DFT results

At the DFT-r2SCAN level, diffusion of the P_Si-Va_Si complex in silicon carbide (F-43m, #216) (3C, q = 0, unpaired electrons: 1) shows a migration barrier for 3D diffusion of 4.47 eV and a highest TS energy among impurity hops of 4.47 eV.

At the DFT-r2SCAN level, As interstitial migration in hafnium oxide (monoclinic, q = +3) (remark: this method missed its lab check) shows an E_mig for diffusion along [1 0 1] of 3.31 eV.

According to RPA+ on r2SCAN's orbitals, Al interstitial migration in boron nitride (hexagonal, q = +3) (remark: this method missed its lab check) has an energy barrier for diffusion within the (0 0 1) plane of 0.48 eV.

According to CCSD(T) embedded in RPA+, Pd migration by the interstitial mechanism in AlN (wurtzite, charge 0) (remark: this method missed its lab check) has an energy barrier for diffusion within the (0 0 1) plane of 1.15 eV.

At the DFT-r2SCAN level, Cr migration by the interstitial mechanism in Si3N4 (β-phase, charge +2, unpaired electrons: 4) (remark: this method missed its lab check) shows an E_mig for diffusion along [0 0 1] of 0.34 eV.

At the DFT-HSE06 level, Pd interstitial migration in gallium nitride (wurtzite, q = 0) (remark: this method missed its lab check) shows an energy barrier for diffusion within the (0 0 1) plane of 0.61 eV.

According to r2SCAN on a learned potential's paths, migration of the Pd vacancy in Pd4AgBi (C2/m, #12) (path: the easiest) has an activation energy for migration of 0.70 eV.

According to DFT-HSE06, In migration by the vacancy mechanism in Si (diamond-cubic, on Si's site, paired with a vacancy of Si, charge 0, unpaired electrons: 1) (remark: this method missed its lab check) has an activation energy for 3D migration of 2.54 eV.

At the RPA+ on HSE06's orbitals level, Li interstitial migration in zinc oxide (wurtzite, q = +1) (remark: this method missed its lab check) shows an E_mig for diffusion along [0 0 1] of 0.68 eV.

At the RPA+ on r2SCAN's orbitals level, Ge migration by the interstitial mechanism in ZnSe (zinc-blende, charge +2) (remark: this method missed its lab check) shows an activation energy for 3D migration of 0.73 eV.

At the DFT-HSE06 level, Na migration by the interstitial mechanism in BeO (P63mc) (wurtzite, charge +1) shows a migration energy barrier Em parallel to the (0 0 1) plane of 0.57 eV.

At the RPA+ on HSE06's orbitals level, diffusion of the S_As-Va_As complex in ordered In0.5Ga0.5As (ordered zinc-blende, q = +2) (remark: The search reached its limit of time before it had tried every likely hop, so a lower path is likelier than usual; The guest and the vacancy have formal charges of one sign, so they may repel, and be kept together only by the definition; The program warned of gap_may_close; this method missed its lab check) shows an E_mig for diffusion along [0 1 0] of 2.30 eV.

At the DFT-HSE06 level, N interstitial migration in germanium dioxide (rutile, q = -1) (remark: this method missed its lab check) shows an activation energy for 3D migration of 2.31 eV.

At the RPA+ on r2SCAN's orbitals level, Cu migration by the interstitial mechanism in Si2N2O (orthorhombic, charge +1) (remark: this method missed its lab check) shows an E_mig for diffusion along [0 0 1] of 0.30 eV.

At the DFT-HSE06 level, B interstitial migration in yttrium oxide (bixbyite, q = +3) (remark: this method missed its lab check) shows an activation energy for 3D migration of 2.29 eV.

At the DFT-HSE06 level, Hf interstitial migration in zinc telluride (F-43m, #216) (zinc-blende, q = +1, unpaired electrons: 3) (remark: The search reached its limit of time before it had tried every likely hop, so a lower path is likelier than usual; If the spin changes on the way, to 1 unpaired electrons, the barrier in r2SCAN could be as low as 0.99 eV) shows a migration barrier for 3D diffusion of 1.76 eV.

According to DFT-r2SCAN, C interstitial migration in hafnium silicate (I4_1/amd, #141) (zircon-type, q = -2) has a migration barrier height along [1 0 0] of 1.26 eV and an upper-bound migration barrier for 3D percolation of 1.40 eV.

According to RPA+ on r2SCAN's orbitals, B migration by the interstitial mechanism in MgO (rock-salt, charge -1, unpaired electrons: 2) (remark: this method missed its lab check) has an activation energy for 3D migration of 2.98 eV.

At the DFT-HSE06 level, Cu migration by the interstitial mechanism in LiTaO3 (rhombohedral, charge +1) (remark: this method missed its lab check) shows an energy barrier for diffusion within the (0 0 1) plane of 0.76 eV.

According to DFT-HSE06, In interstitial migration in alumina (R-3c, #167) (corundum, q = +3) has a migration barrier for 3D diffusion of 3.27 eV.

According to DFT-HSE06, Sn interstitial migration in gallium phosphide (zinc-blende, q = +2) has an activation energy for 3D migration of 1.35 eV.

At the r2SCAN on a learned potential's paths level, Mo migration by the vacancy mechanism in HfMo2 (Fd-3m) (path: the easiest) shows an activation energy for migration of 1.31 eV.

According to DFT-r2SCAN, La interstitial migration in zirconium silicate (I4_1/amd, #141) (zircon-type, q = +3) (remark: In r2SCAN a form with the displaced host atom further from the guest, or the host further rearranged, lies up to 0.2 eV below the lowest compact form) has a migration barrier height along [0 0 1] of 1.76 eV and an upper-bound migration barrier for 3D percolation of 2.32 eV.

At the CCSD(T) embedded in RPA+ level, Cu migration by the interstitial mechanism in InP (zinc-blende, charge +1) shows an activation energy for 3D migration of 0.74 eV.